| compound | space group | system | functional | theoretical VBM–CBM gap [eV] |
|---|---|---|---|---|
| Ca5Se4Te | I4/m | (001) surface, 6.0 Å film | HSE12+SOC | 3.48 |